Simulation summary

r2SCAN predicts that a Pd substitutional on Mo in beta-MoB2 (x_Pd = 7.14%) has a density of states within about 0.4 eV of the Fermi energy of 0.250 states/eV per atom. DD-RSH-CAM gives an As substitutional on Se in Ga2ZnSe4 in P-42m (1-in-16 replacement) a calculated widest band gap in the vicinity of the Fermi level of 1.556 eV, a calculated highest occupied to lowest unoccupied eigenvalue gap of 1.556 eV, a total spin magnetic moment of the cell of 1 μB and a maximum spin magnetic moment on a single atom of 0.421 μB. Experiment gives undoped Ga2ZnSe4 (phase not stated) a band gap of 2.2 eV (298 K, approximate). PET-MAD-S 1.6 (machine-learned potential) gives K5H4F in Immm a V/N of 21 A^3/atom. PBEsol predicts that a neutral In-on-Y antisite (site 3 of 4) in Y6ScInN8 in P2/m (32-atom cell, from the pure elements) has a defect formation enthalpy ΔHf of 4.1 eV. r2SCAN predicts that LaNi6Ge4 in P-6m2 has a unit cell dimension a of 6.786 Å and a c of 3.858 Å. PBEsol gives AlMn in Pm-3m a density of states within about 0.4 eV of the Fermi energy of 0.975 states/eV per atom, a spin polarization near EF of -76.45 % and a maximum spin magnetic moment on a single atom of 1.847 μB. In the lab, AlMn (τ, P4/mmm) shows an ordered moment of 1.94 μB (for Mn). PBEsol predicts that a neutral Br vacancy in La5Sn3Br in P63/mcm (36-atom cell, from the pure elements) has a defect formation enthalpy ΔHf of 3.6 eV. EAM (force field) gives Al10Ni3CoTi2 in Amm2 (remark: doubtful: it relaxed to a cell whose proportions differ from the given one's by over 8%) a bulk modulus B0 of 72 GPa. HSE12s predicts that a (010) film of CaO3 (about 9 Å thick, with S for the outermost O) has an E_vac − E_CBM of 3.0 eV. PBEsol gives La2Au4GaSi3 in P-4m2 a density of states within about 0.4 eV of the Fermi energy of 0.363 states/eV per atom. HSE03 predicts that the (110) AgPd2Zr surface in P4/mmm (9.7 Å slab) (remark: doubtful) has a vacuum work function of 4.2 eV. PBEsol predicts that a neutral Se-on-S antisite (site 5 of 5) in Zn5MgS5Se in P3m1 (48-atom host supercell, chemical potentials taken from the elemental phases) has a defect formation enthalpy ΔHf of 0.3 eV. PBEsol predicts that a Ge substitutional on N in KNCO in R3m (1-in-16 replacement) has a ΔE_sub of 4.3 eV. r2SCAN predicts that the (010) Fe4Mn surface in Fmmm (7.8 Å slab) (remark: doubtful) has a density of states within about 0.2 eV of the Fermi energy of 0.873 states/eV per atom, a spin polarization near EF of -42.62 % and a maximum spin magnetic moment on a single atom of 3.040 μB. r2SCAN gives Cu4Y3Si2Ge2 in Cm a mass per unit volume of 6.369 g/cm3, an average nearest-neighbor distance of 2.591 Å, a unit cell dimension a of 15.26 Å, a b-axis lattice constant of 4.158 Å, a c of 6.577 Å and a β angle of the conventional unit cell of 115.5 degrees. PET-MAD-S 1.6 (machine-learned potential) gives Rh2HfLa in P4/mmm a bulk modulus B0 of 129 GPa.